First-principles data

## dissociation of adsorbed CH3N into CH3* and N* on Al-terminated NiAl(100)
optB88-vdW//rev-vdW-DF2 results
remark: the same calculation in rev-vdW-DF2 missed its lab check
intrinsic activation energy of the surface step, from the adsorbed reactant: 1.73 eV

## dissociation of adsorbed Rh(cod)(Cp) into adsorbed Rh(cyclo[CCH2CH2CHCHCH2CH2CH])(Cp) and adsorbed H on Rh(100), cod: 1,5-cyclooctadiene
r2SCAN+rVV10//rev-vdW-DF2 results
remark: the same calculation in rev-vdW-DF2 missed its lab check; only an estimate, as no saddle converged
intrinsic activation energy of the surface step, from the adsorbed reactant: 0.53 eV
transition-state energy referenced to the vapour-phase reactant: -1.88 eV

## reaction Al(CH3)2Cl* → Al(CH3)Cl* + CH3* on Al-terminated RuAl(100) precovered with 1.9 PF3 per nm², slab area 1.07 × 10⁻¹⁴ cm² per cell
optB88-vdW//rev-vdW-DF2 results
remark: the same calculation in rev-vdW-DF2 missed its lab check on clean surfaces' barriers; an adsorbed state may be short-lived; the surface itself rearranges
intrinsic activation energy of the surface step, from the adsorbed reactant: 0.70 eV

## the reaction Co(Me-amd)2* → Co(Me-amd)* + Me-amd* on Co/Si-terminated CoSi2(110), Me-amd: N,N'-dimethylacetamidinate
RPBE//rev-vdW-DF2 results
remark: DFT didn't follow the whole path
intrinsic activation energy of the surface step, from the adsorbed reactant: 0.63 eV
transition-state energy referenced to the vapour-phase reactant: 0.12 eV

## elementary step SiHCl3* → SiHCl2* + Cl* over Ni/Si-terminated NiSi(111) with 7.8 Ni adatoms per nm², slab area 1.16 × 10⁻¹⁴ cm² per cell
optB88-vdW//rev-vdW-DF2 results
remark: the same calculation in rev-vdW-DF2 missed its lab check on clean surfaces' barriers; an adsorbed state may be short-lived; it may split as it lands; only an estimate, as no saddle converged
intrinsic activation energy of the surface step, from the adsorbed reactant: 0.18 eV

## the reaction MoCl4* → MoCl3* + Cl* on Mo(321) precovered with 7.2 Cl per nm², 1.11 nm² cell
RPBE//rev-vdW-DF2 results
remark: the layer rearranges into a higher form than its reference, and a lower one may exist; an adsorbed state may be short-lived; it may split as it lands; the saddle has no imaginary mode on a rigid slab; the saddle is mainly another motion than the bond's breaking; the reactant is unbound in this method, so this means little; the top lies below the separated reactants or products
intrinsic activation energy of the surface step, from the adsorbed reactant: -0.01 eV

## the reaction CH3CH2I* → CH3CHI* + H* on Ru(0001) precovered with 4.9 I per nm², 1.02 nm² cell
rev-vdW-DF2 results
remark: this method missed its lab check on clean surfaces' barriers
intrinsic activation energy of the surface step, from the adsorbed reactant: 1.01 eV
reverse reaction barrier with respect to separately adsorbed products: 0.65 eV

## elementary step PtCl2(CO)2* → PtCl(CO)2* + Cl* on the Si-precovered (15.8 per nm²) Si-terminated PtSi(011) surface, axes b < a < c, slab area 1.58 × 10⁻¹⁴ cm² per cell
r2SCAN+rVV10//rev-vdW-DF2 results
remark: the same calculation in rev-vdW-DF2 missed its lab check on clean surfaces' barriers; the surface itself rearranges; an adsorbed state may be short-lived; the barrier may be too high, as the path starts above the reactants' lowest state; the saddle has no imaginary mode on a rigid slab; the search may have missed a lower arrangement of the layer; the saddle is mainly another motion than the bond's breaking
intrinsic activation energy of the surface step, from the adsorbed reactant: 0.34 eV

## reaction Ir(EtCp)(chd)* → Ir(cyclo[CH2CHCHCHCHCH])(EtCp)* + H* on Ir(111) precovered with 5.6 CO per nm², 1.61 nm² cell, chd: 1,3-cyclohexadiene
optB88-vdW//rev-vdW-DF2 results
remark: the same calculation in rev-vdW-DF2 missed its lab check on clean surfaces' barriers
intrinsic activation energy of the surface step, from the adsorbed reactant: 0.70 eV
transition-state destabilisation relative to the clean surface, both energies referenced to the gas (positive = less stable): 0.16 eV

## formation of cyclo[CCHCHCHCH]* and H* from a chemisorbed Cp ligand on Pt(111)
RPBE//rev-vdW-DF2 results
intrinsic activation energy of the surface step, from the adsorbed reactant: 1.46 eV

## the reaction Ti(CH3)Cl3* → Ti(CH2)Cl3* + H* on Al-terminated Al3Ti(110) precovered with 5.7 C2H5 per nm², 1.4 nm² cell
optB88-vdW//rev-vdW-DF2 results
remark: the same calculation in rev-vdW-DF2 missed its lab check on clean surfaces' barriers; an adsorbed state may be short-lived; the layer rearranges into a higher form than its reference, and a lower one may exist; a lower path may have been missed
intrinsic activation energy of the surface step, from the adsorbed reactant: 2.16 eV

## bond scission of adsorbed Al(CH2CHCH2)(C2H5)2 that gives Al(CH2CHCH2)(C2H5)* and C2H5* on the Al-terminated (10-11) surface of Ni2Al3
r2SCAN+rVV10//rev-vdW-DF2 results
remark: the same calculation in rev-vdW-DF2 missed its lab check; the barrier may be too low, as DFT didn't follow the whole path
intrinsic activation energy of the surface step, from the adsorbed reactant: 0.26 eV
transition-state energy referenced to the vapour-phase reactant: -2.21 eV

## reaction Ti(N(CH3)2)3(Cp)* → Ti(CH3NCH2)(N(CH3)2)2(Cp)* + H* on Si-terminated C54-TiSi2(111) precovered with 2.8 (Cp) per nm², slab area 1.82 × 10⁻¹⁴ cm² per cell
RPBE//rev-vdW-DF2 results
remark: the reactant is unbound in this method, so this means little
intrinsic activation energy of the surface step, from the adsorbed reactant: 1.70 eV

## SiH3N(CH3)2* dissociation to SiH2N(CH3)2* and H* on the Co/Si-terminated CoSi(100) surface at a preadsorbed Cl coverage of 8.5 nm⁻², slab area 1.17 × 10⁻¹⁴ cm² per cell
RPBE//rev-vdW-DF2 results
remark: the surface itself rearranges; the layer rearranges into a higher form than its reference, and a lower one may exist; the reactant is unbound in this method, so this means little
intrinsic activation energy of the surface step, from the adsorbed reactant: 1.63 eV

## reaction MoOCl4* → MoCl4* + O* on Si-terminated tetragonal MoSi2(112) precovered with 6.5 CH3 per nm², slab area 1.24 × 10⁻¹⁴ cm² per cell
optB88-vdW//rev-vdW-DF2 results
remark: the same calculation in rev-vdW-DF2 missed its lab check on clean surfaces' barriers; the surface itself rearranges; the layer rearranges into a higher form than its reference, and a lower one may exist; an adsorbed state may be short-lived; the layer has a lower arrangement that the search missed; the saddle has no imaginary mode on a rigid slab; may include a further rebuilding of the surface
intrinsic activation energy of the surface step, from the adsorbed reactant: 1.44 eV

## reaction Cu(iPr-amd)* → Cu(CH3CH(CH2)NC(CH3)NCH(CH3)CH3)* + H* on Al-terminated θ-CuAl2(001) precovered with 1.1 iPr-amd per nm², 1.83 nm² cell, iPr-amd: N,N'-diisopropylacetamidinate
rev-vdW-DF2 results
remark: this method missed its lab check on clean surfaces' barriers
intrinsic activation energy of the surface step, from the adsorbed reactant: 1.60 eV
transition-state energy referenced to the vapour-phase reactant: -2.82 eV
transition-state destabilisation relative to the clean surface, both energies referenced to the gas (positive = less stable): 0.04 eV